First-principles data

β-Si3N4(0001) with 6.0 OH and 6.0 NH per nm², bis(2,4-dimethylpentadienyl)ruthenium adsorbed, 1.50 nm² cell | rev-vdW-DF2//r²SCAN+rVV10 (remark: not checked against measurements; the slab has a lower form) | adsorption energy for molecular (undissociated) adsorption, negative if favourable -0.77 eV
InCl₃ + SiH₃N(CH₃)₂ → In(N(CH₃)₂)Cl₂ + SiH₃Cl (ligand exchange, gas phase) | ωB97M-V//ωB97X-D3(BJ) (remark: not checked against measurements) | ΔH_rxn at 298 K 47.0 kJ mol⁻¹ | reaction Gibbs energy ΔrG at 100 °C and 1 bar 49.6 kJ mol⁻¹ | reaction Gibbs energy ΔrG at 200 °C and 1 bar 50.8 kJ mol⁻¹ | reaction Gibbs energy ΔrG at 300 °C and 1 bar 52.1 kJ mol⁻¹ | reaction Gibbs energy ΔrG at 400 °C and 1 bar 53.5 kJ mol⁻¹
niobium (Nb) (No. 229), glide on (110) with slip vector 1/2[11̄1] | RPBE on r²SCAN geometries (remark: not checked against measurements) | γ_usf with in-plane atomic positions held fixed and relaxation along the plane normal 633 mJ/m²
H-terminated Si(111) (one H per surface Si atom), etch step (*Si)3Si(NH2) + HCl(g) → (*Si)2SiCl(NH2) + *SiH (HCl breaking the Si-Si back bond), 1.15 nm² supercell | HSE06-D3(BJ)//r²SCAN+rVV10 (remark: its k-points omit Γ, so the gap may be too wide) | calculated electronic band gap of the thin slab prior to the step, with surface states included 1.85 eV | vacuum-referenced highest occupied eigenvalue of the slab prior to the step -5.05 eV | slab LUMO energy vs. vacuum before the reaction step -3.20 eV | calculated E_gap (thin slab, incl. surface states, TS) 1.88 eV | calculated E_gap (thin slab, incl. surface states, products adsorbed) 1.90 eV